DFT results

* CsYCdCl6 [P312, #149]: PET-OMAD-S+D3(BJ) (machine-learned potential) elastic stiffness constant C44 8.24 GPa, Poisson's ratio (Voigt–Reuss–Hill average) 0.327, longitudinal sound speed in the polycrystalline material 2.734 km/s, isotropic aggregate V_S 1.386 km/s, Debye temperature (elastic) 145.7 K
* LiCa2SbO [P4/mmm, #123]: MACE-MPA-0 (machine-learned potential) elastic stiffness constant C44 52.06 GPa, Poisson's ratio (Voigt–Reuss–Hill average) 0.189, longitudinal sound speed in the polycrystalline material 5.629 km/s, isotropic aggregate V_S 3.487 km/s, Debye temperature (elastic) 420.2 K
* TiAu2Cd [Fm-3m, #225]: r²SCAN elastic stiffness constant C44 71.66 GPa, Poisson's ratio (Voigt–Reuss–Hill average) 0.399
* CdAlSbSe [R3m, #160]: SevenNet-l3i5 (machine-learned potential) elastic stiffness constant C44 13.83 GPa, Poisson's ratio (Voigt–Reuss–Hill average) 0.336, longitudinal sound speed in the polycrystalline material 3.680 km/s, isotropic aggregate V_S 1.828 km/s, Debye temperature (elastic) 196.5 K
* HfTi2SnC4 [P3m1, #156]: SevenNet-0 (machine-learned potential) elastic stiffness constant C44 45.11 GPa, Poisson's ratio (Voigt–Reuss–Hill average) 0.372, longitudinal sound speed in the polycrystalline material 5.464 km/s, isotropic aggregate V_S 2.469 km/s, Debye temperature (elastic) 339.8 K
* ZrPd5As [P4/mmm, #123]: PET-OMat-S (machine-learned potential) elastic stiffness constant C44 53.96 GPa, Poisson's ratio (Voigt–Reuss–Hill average) 0.353, longitudinal sound speed in the polycrystalline material 4.581 km/s, isotropic aggregate V_S 2.185 km/s, Debye temperature (elastic) 286.2 K
* Au2AgGa [R-3m, #166]: MACE-MPA-0 (machine-learned potential) elastic stiffness constant C44 23.90 GPa, Poisson's ratio (Voigt–Reuss–Hill average) 0.436, longitudinal sound speed in the polycrystalline material 2.775 km/s, isotropic aggregate V_S 0.933 km/s, Debye temperature (elastic) 120.6 K
* B3GaP4 [P3m1, #156]: GFN1-xTB (tight binding) elastic stiffness constant C44 52.28 GPa, Poisson's ratio (Voigt–Reuss–Hill average) 0.240, H_V (empirical estimate) 11.52 GPa, longitudinal sound speed in the polycrystalline material 8.291 km/s, isotropic aggregate V_S 4.849 km/s, Debye temperature (elastic) 657.1 K
* ordered InP0.25As0.25Sb0.5 [I-4, #82]: PET-MAD-S 1.6 (machine-learned potential) elastic stiffness constant C44 31.99 GPa, Poisson's ratio (Voigt–Reuss–Hill average) 0.300, H_V (empirical estimate) 3.539 GPa, longitudinal sound speed in the polycrystalline material 3.877 km/s, isotropic aggregate V_S 2.071 km/s, Debye temperature (elastic) 219.9 K
* ordered Ba0.5Sr0.5As [P-6m2, #187]: PET-OMAD-S (machine-learned potential) elastic stiffness constant C44 23.20 GPa, Poisson's ratio (Voigt–Reuss–Hill average) 0.267, longitudinal sound speed in the polycrystalline material 3.597 km/s, isotropic aggregate V_S 2.027 km/s, Debye temperature (elastic) 210.3 K
* ordered Ba0.5Ca0.5Au [P4/mmm, #123]: PET-OMat-S (machine-learned potential) elastic stiffness constant C44 12.51 GPa, Poisson's ratio (Voigt–Reuss–Hill average) 0.330, longitudinal sound speed in the polycrystalline material 2.656 km/s, isotropic aggregate V_S 1.339 km/s, Debye temperature (elastic) 146.5 K
* HfAg2Au [I4/mmm, #139]: MACE-MPA-0 (machine-learned potential) elastic stiffness constant C44 45.92 GPa, Poisson's ratio (Voigt–Reuss–Hill average) 0.379, longitudinal sound speed in the polycrystalline material 3.523 km/s, isotropic aggregate V_S 1.558 km/s, Debye temperature (elastic) 199.1 K